{"formula": "LaY4P5", "sg": "Immm", "xc": "r²SCAN-L", "remark": "doubtful: it includes the strain energy of another functional's geometry", "E_form [eV per atom]": -1.78}
{"formula": "tetragonal RhCaP", "sg": "I41md", "xc": "r²SCAN", "E_form [eV per atom]": -1.13}
{"formula": "hexagonal Pd6Ca2Sb3", "sg": "P-62m", "xc": "HSE", "remark": "doubtful: it includes the strain energy of another functional's geometry", "E_form [eV per atom]": -0.80}
{"formula": "tetragonal YLa2Sb2", "sg": "P4/mbm", "xc": "HSE", "remark": "doubtful: it includes the strain energy of another functional's geometry", "E_form [eV per atom]": -1.25}
{"formula": "ZrTiN", "sg": "Pmmn", "xc": "r²SCAN+SOC", "E_form [eV per atom]": -1.36}
{"formula": "hexagonal ZnKSb", "sg": "P63/mmc", "xc": "r²SCAN", "E_form [eV per atom]": -0.51}
{"formula": "cubic Rh4MgSe8", "sg": "F-43m", "xc": "HSE", "remark": "doubtful: it includes the strain energy of another functional's geometry", "E_form [eV per atom]": -0.64}
{"formula": "Mn2CoPtNi8", "sg": "P2/m", "xc": "DFT-LDA", "remark": "doubtful: it includes the strain energy of another functional's geometry", "E_form [eV per atom]": 0.03}
{"formula": "hexagonal PtRhLa2P2", "sg": "P-6m2", "xc": "r²SCAN+D3(BJ)", "E_form [eV per atom]": -1.49}
{"formula": "tetragonal RuNiBaGe2", "sg": "I-4m2", "xc": "r²SCAN", "E_form [eV per atom]": -0.52}
{"formula": "ZrNbNO3", "sg": "P21", "xc": "r²SCAN", "E_form [eV per atom]": -2.81}
{"formula": "rhombohedral Cr3WHf2", "sg": "R-3m", "xc": "optB86b-vdW", "remark": "doubtful: it includes the strain energy of another functional's geometry", "E_form [eV per atom]": -0.10}
{"formula": "La3Mo2WN6", "sg": "C2/m", "xc": "GGA-PBEsol", "remark": "doubtful: it relaxed to a cell whose proportions differ from the given one's by over 8%", "E_form [eV per atom]": -1.15}
{"formula": "monoclinic OsLi3O4", "sg": "C2/m", "xc": "r²SCAN+D3(BJ)", "remark": "not the ground state; doubtful: it includes the strain energy of another functional's geometry", "E_form [eV per atom]": -1.80}
{"formula": "tetragonal Nb2Ta", "sg": "I4/mmm", "xc": "GGA-PBEsol", "E_form [eV per atom]": 0.00}
{"formula": "Mo3RuN4", "sg": "P-6m2", "xc": "GGA-PBEsol", "E_form [eV per atom]": -0.34}
{"formula": "monoclinic ordered Ba0.5Sr1.5Zn", "sg": "C2/m", "xc": "r²SCAN", "E_form [eV per atom]": -0.12}
{"formula": "tetragonal AuWTa", "sg": "P4/nmm", "xc": "PET-OMAD-S (machine-learned potential)", "E_form [eV per atom]": -0.09}
{"formula": "trigonal HfAg2Cl6", "sg": "P-31m", "xc": "optB88-vdW", "remark": "doubtful: it includes the strain energy of another functional's geometry", "E_form [eV per atom]": -1.46}
{"formula": "monoclinic Sr2GeNAs", "sg": "P21/m", "xc": "mBEEF", "remark": "doubtful: it includes the strain energy of another functional's geometry", "E_form [eV per atom]": -0.84}
{"formula": "monoclinic Sn7Cu4Ni2Sb", "sg": "Pm", "xc": "PET-OMat-S (machine-learned potential)", "E_form [eV per atom]": -0.05}
{"formula": "monoclinic Sc4SbTeSe2", "sg": "P2/m", "xc": "DFT-LDA", "E_form [eV per atom]": -1.48}
{"formula": "In4GaP5", "sg": "I-4", "xc": "r²SCAN+D3(BJ)-ATM", "remark": "doubtful: it includes the strain energy of another functional's geometry", "E_form [eV per atom]": -0.39}
{"formula": "tetragonal InNbTa", "sg": "I4mm", "xc": "PET-OMAD-S (machine-learned potential)", "E_form [eV per atom]": 0.07}